First-principles data

[r2SCAN+rVV10] a 4-atom Bi cluster on bare Si(100), with buckled dimers (p(2×2)), lowest heaped or upright form: min. d(Bi–Bi), intracluster = 3.01 angstrom, shortest interatomic distance to Si in the surface = 2.68 angstrom, μ_spin(cluster), Hirshfeld = 0.0 μ_B, E_adh, frozen free-cluster reference (positive = bound) = 6.67 eV